Simulation summary

With DFT (r2SCAN), we obtain for the (10-10) surface plane of InN (indium mononitride) (12.4 Å thick film) a calculated bandgap of 0.4 eV. In the lab, bulk InN (wurtzite, P63mc) shows a band gap of 0.7 eV (298 K, approximate).

With hybrid DFT (HSE06), we obtain for In2AlPAs2(010) surface (Cm) (4.1 Å thick film) a calculated bandgap of 2.4 eV.